Crystal & Space group & Method & Cell volume per atom [Å³ per atom] \\
\hline
B4AlP3As2 & Imm2 & PET-OMAD-S (machine-learned potential) & 14.0 \\